Simulation summary

We ran r2SCAN+D3(BJ) on Hg4Br5ClI2 in Fmm2 (remark: doubtful: the cell and its end members may not have kept one structure) and found that its ΔH$_{mix}$ relative to Hg$_2$Br$_3$I (Pmm2) and Hg$_2$Cl$_3$I (Pmm2) is 1.261 meV atom⁻¹.